DFT results

PET-MAD-S 1.6 (machine-learned potential) predicts that a neutral Mg-on-Zn antisite in Ca2Mg3Zn (P63/mmc) (36-atom cell, from the pure elements) has a defect formation enthalpy ΔH_f of 0.24 eV.
DFT (r2SCAN) predicts that the Nb2Ta (001) surface (I4/mmm, #139) (4.9 Å thick film) has a work function φ of 3.58 eV.
r2SCAN+rVV10 gives Pb_Sb in La3CSb (P6_3/mmc, #194) (1 out of 6) a density of states within about 0.4 eV of the Fermi energy of 0.778 states/eV per atom.
r2SCAN+D3(BJ) predicts that a sheet of UNI (P4/nmm) (2 layers) (remark: doubtful) has a work function φ of 4.43 eV.
hybrid DFT (HSE06) predicts that Zn2Cu4Y3 (C2/m, #12) (remark: doubtful: it includes the strain energy of another functional's geometry) has a formation enthalpy of -0.28 eV per atom.
DFT (PBEsol) gives the (11-20) surface of Sc2In3N5 (R3m) (5.2 Å film) a valence band maximum below the vacuum level of 4.46 eV.
DFT (PBEsol) gives the GaPd2Y2 (100) surface (P4/mbm, #127) (11.2 Å thick film) a surface formation energy of 1.45 J/m2.
r2SCAN-L predicts that Ni_Nb in 1T-NbSe2 (P-3m1, #164) (25% Ni doping) has a density of states within about 0.4 eV of the Fermi energy of 0.593 states/eV per atom.
hybrid DFT (HSE06) gives a (010) slab of Ga6NiCo5 (~12 Å slab cut parallel to {110} of the cubic parent structure, with Ru occupying the outermost Co sites) a density of states within about 0.2 eV of the Fermi energy of 0.274 states/eV per atom.
DFT (PBEsol) gives W3TiN4 (Imm2, #44) a volume per atom of 9.9 Å^3/atom.
PET-MAD-S 1.6 (machine-learned potential) predicts that Tl2W9Si16 (P1, #1) (distant pair) has a binding energy E_b of the defect pair (negative for attraction) of -0.290 eV.
PET-MAD-S 1.6 (machine-learned potential) predicts that the (110) surface of Ba3LaS4 (P2/c) (11.1 Å film) has a surface formation energy of 0.58 J/m2.
DFT (r2SCAN) gives the AuNi (001) surface (P4/nmm, #129) (13.9 Å thick film) a mean nearest-neighbour distance of 2.530 Å, a separation of the film's two opposite outermost atomic planes of 11.89 Å and a minimum atomic pair distance r_min of 2.400 Å.
MACE-MPA-0 (machine-learned potential) gives the MoRbPO5Cl (100) surface (P4/nmm, #129) (6.5 Å thick film) a surface formation energy of 0.27 J/m2.
DFT (PBEsol) predicts that As substituting for O (2-fold site) in ZnWO4 (P2/c) (1 in 16) has a theoretical HOMO-LUMO gap of 0.516 eV.
PBEsol+U gives the UNa4O5 (001) surface (I4/m, #87) (9.2 Å thick film) (remark: doubtful: it includes the strain energy of another functional's geometry) a surface formation energy of 0.57 J/m2.
DFT (r2SCAN) gives C_O in ZnSc3O (P6_3/m, #176) (1 out of 6) a density of states within about 0.4 eV of the Fermi energy of 0.742 states/eV per atom.
HISS gives the BiCuO3 (001) surface (P2_1/c, #14) (16.7 Å thick film) a CBM depth below vacuum of 4.41 eV.
MS-B86bl predicts that P_O in In2Y4O (P2_1/m, #11) (1 out of 4) (remark: doubtful: it includes the strain energy of another functional's geometry) has a ΔE_sub of 4.16 eV.
MACE-MPA-0 (machine-learned potential) predicts that WSc6Sb2 (P-62m, #189) has a C44 of 46.31 GPa, a VRH Poisson's ratio of 0.269, a speed of sound (longitudinal, polycrystalline) of 4.271 km s⁻¹, a v_t (polycrystal) of 2.400 km s⁻¹ and a Debye temperature from elastic constants of 280.4 K.
vdW-DF2 predicts that V_Zn^× (next to 4 Te) in ordered Cd0.5Zn0.5S0.625Te0.375 (P3m1, #156) (simulation box of 48 atoms) (remark: doubtful: the moment doesn't fit the electron count, so bands are partly filled on this k-mesh) has a net spin magnetisation per cell of 0.503 Bohr magnetons and a maximum local spin moment of 0.042 Bohr magnetons.
DFT (PBEsol) gives LaCmCl6 (P-6, #174) a volume per atom of 24.8 Å^3/atom.
DFT (PBEsol) gives NbMo3Co4Si4 (Pm) a formation enthalpy of -0.62 eV per atom.
DFT (PBEsol) gives the AlTi2 (10-10) surface (P6_3/mmc, #194) (11.7 Å thick film) a surface formation energy of 2.43 J/m2.
DFT (r2SCAN) predicts that Cd_Ca in ScCaS2 (R-3m, #166) (1 out of 7) has a density of states within about 0.4 eV of the Fermi energy of 0.444 states/eV per atom.
DFT (r2SCAN) gives H_O (next to 4 La) in pyrochlore Sn2La2O7 (1 out of 28) an a of 10.73 Å, a mean dopant–neighbour distance over the 4 closest atoms of 2.335 Å and a relative change in mean atomic volume of -0.054 %.
DFT (r2SCAN) gives V_Ge^× in CoWGe2Si2 (P4/mmm, #123) (simulation box of 24 atoms) an average outward displacement of the defect's nearest neighbors of -0.045 Å and a max. displacement of host atoms of 0.541 Å.
vdW-DF predicts that a (110) slab of IrMo (~10 Å slab cut parallel to {100} of the cubic parent structure, with Co occupying the outermost Ir sites) (remark: doubtful) has a magnetic moment per atom of 0.12 μ_B/atom.
r2SCAN+SOC gives Se_S (site 3 of 4) in TaZr2HfS8 (C2/m, #12) (1 out of 16) a density of states within about 0.4 eV of the Fermi energy of 0.286 states/eV per atom.
r2SCAN-L gives W5V3 (Im-3m, #229) a density of states within about 0.4 eV of the Fermi energy of 0.664 states/eV per atom.
DFT (PBEsol) gives SnGe14C (P3m1, #156) a density of states within about 0.4 eV of the Fermi energy of 0.117 states/eV per atom.
DFT (PBEsol) predicts that the Tl2PdF6 (110) surface (Fm-3m, #225) (12.1 Å thick film) has a surface formation energy of 0.11 J/m2.